DFT results

According to PET-MAD-S 1.6 (machine-learned potential), W2Ta2Ge3Si5 (Pm) has a Hill shear modulus of 142.3 GPa, an E_Hill of 332.9 GPa, a Voigt-Reuss-Hill Poisson ratio ν_VRH of 0.170, a polycrystalline P-wave velocity of 5.860 km/s, an isotropic aggregate VS of 3.697 km/s and an elastic Debye temperature θD of 497.2 K.